First-principles data

Task: estimate the r2SCAN+rVV10 result for UO8P2 in C2/m, no. 12.
Answer: effective density of valence states at 300 K 1.8e+21 per cm³ and distance to the next valence band 0.10 eV